{"formula": "Ru₅Pt", "sg": "P6̄m2, hexagonal", "case": "neutral vacancy on the Ru sublattice (site 3 of 3), biaxially strained by +1.5% in the (0001) plane, cell of 24 atoms", "xc": "PBE", "mean radial shift ⟨Δr⟩ of the defect's first neighbours (negative if inward) [angstrom]": -0.032, "maximum displacement of a host atom from its unrelaxed position [angstrom]": 0.067}
{"formula": "CdI2-type nickel ditelluride", "case": "neutral antisite Ni on the Te sublattice, 27-atom simulation cell", "xc": "PBE", "mean radial shift ⟨Δr⟩ of the defect's first neighbours (negative if inward) [angstrom]": 0.261, "maximum displacement of a host atom from its unrelaxed position [angstrom]": 0.261}
{"formula": "ordered AlSe₀.₅S₀.₅", "sg": "R3m, rhombohedral", "case": "neutral vacancy on the S sublattice, 28-atom simulation cell", "xc": "PBE+D3(BJ)", "mean radial shift ⟨Δr⟩ of the defect's first neighbours (negative if inward) [angstrom]": -0.237, "maximum displacement of a host atom from its unrelaxed position [angstrom]": 0.269}
{"formula": "Si2CGe", "sg": "R3m", "case": "neutral C-on-Ge antisite, under +0.5% of biaxial strain in the (0001) plane (on the ordered crystal's own axes), 28-atom cell", "xc": "PBE", "mean radial shift ⟨Δr⟩ of the defect's first neighbours (negative if inward) [angstrom]": -0.315, "maximum displacement of a host atom from its unrelaxed position [angstrom]": 0.324}
{"formula": "InGaAl₂N₄", "sg": "Pm, monoclinic", "case": "neutral antisite Ga on the Al sublattice (site 1 of 2), 32-atom simulation cell", "xc": "PBEsol", "mean radial shift ⟨Δr⟩ of the defect's first neighbours (negative if inward) [angstrom]": 0.047, "maximum displacement of a host atom from its unrelaxed position [angstrom]": 0.051}
{"formula": "AlGaB₂P₄", "sg": "P3m1, trigonal", "case": "neutral antisite B on the P sublattice (site 2 of 4), 32-atom simulation cell", "xc": "PBEsol", "remark": "doubtful: the result may have an error that comes from the set-up or the analysis", "mean radial shift ⟨Δr⟩ of the defect's first neighbours (negative if inward) [angstrom]": -0.145}
{"formula": "NbIn₃N₄", "sg": "Pm3̄m, cubic", "case": "neutral antisite Nb on the In sublattice, 32-atom simulation cell", "xc": "PBEsol", "mean radial shift ⟨Δr⟩ of the defect's first neighbours (negative if inward) [angstrom]": -0.077, "maximum displacement of a host atom from its unrelaxed position [angstrom]": 0.310}
{"formula": "ZrCuSiAs", "sg": "P4/nmm, tetragonal", "case": "neutral vacancy on the Si sublattice, 32-atom simulation cell", "xc": "PBEsol", "mean radial shift ⟨Δr⟩ of the defect's first neighbours (negative if inward) [angstrom]": 0.014, "maximum displacement of a host atom from its unrelaxed position [angstrom]": 0.061}
{"formula": "Sc2GaN3", "sg": "P-3m1", "case": "neutral Ga vacancy, 24-atom cell", "xc": "PBE", "mean radial shift ⟨Δr⟩ of the defect's first neighbours (negative if inward) [angstrom]": 0.117, "maximum displacement of a host atom from its unrelaxed position [angstrom]": 0.117}
{"formula": "Hf₅ZrN₆", "sg": "P2/m, monoclinic", "case": "neutral vacancy on the Hf sublattice (site 1 of 3), 24-atom simulation cell", "xc": "PBEsol", "mean radial shift ⟨Δr⟩ of the defect's first neighbours (negative if inward) [angstrom]": 0.092, "maximum displacement of a host atom from its unrelaxed position [angstrom]": 0.097}
{"formula": "MgTaNbO₆", "sg": "P4̄2₁m, tetragonal", "case": "neutral antisite Mg on the Ta sublattice, 36-atom simulation cell", "xc": "PBEsol", "mean radial shift ⟨Δr⟩ of the defect's first neighbours (negative if inward) [angstrom]": 0.071, "maximum displacement of a host atom from its unrelaxed position [angstrom]": 0.163}
{"formula": "Al₂Ga₂AsPSb₂", "sg": "Pm, monoclinic", "case": "neutral vacancy on the Sb sublattice (site 2 of 2), 32-atom simulation cell", "xc": "PBE", "mean radial shift ⟨Δr⟩ of the defect's first neighbours (negative if inward) [angstrom]": -0.250, "maximum displacement of a host atom from its unrelaxed position [angstrom]": 0.890}
{"formula": "Sc₂InAl₂N₅", "sg": "R3̄m, rhombohedral", "case": "neutral vacancy on the In sublattice, 40-atom simulation cell", "xc": "r²SCAN", "mean radial shift ⟨Δr⟩ of the defect's first neighbours (negative if inward) [angstrom]": 0.086, "maximum displacement of a host atom from its unrelaxed position [angstrom]": 0.097}
{"formula": "2H-WSe2", "sg": "P63/mmc", "case": "neutral W vacancy, under +0.8% of biaxial strain in the (0001) plane, 24-atom cell", "xc": "PBE+D3(BJ)", "mean radial shift ⟨Δr⟩ of the defect's first neighbours (negative if inward) [angstrom]": -0.023, "maximum displacement of a host atom from its unrelaxed position [angstrom]": 0.065}
{"formula": "RuIr2Si6", "sg": "P-3m1", "case": "neutral Ir vacancy, 36-atom cell", "xc": "r²SCAN", "mean radial shift ⟨Δr⟩ of the defect's first neighbours (negative if inward) [angstrom]": -0.192, "maximum displacement of a host atom from its unrelaxed position [angstrom]": 0.843}
{"formula": "WMo₂VS₈", "sg": "Cm, monoclinic", "case": "neutral vacancy on the Mo sublattice (site 1 of 2), 24-atom simulation cell", "xc": "PBE+D3(BJ)", "mean radial shift ⟨Δr⟩ of the defect's first neighbours (negative if inward) [angstrom]": 0.031, "maximum displacement of a host atom from its unrelaxed position [angstrom]": 0.072}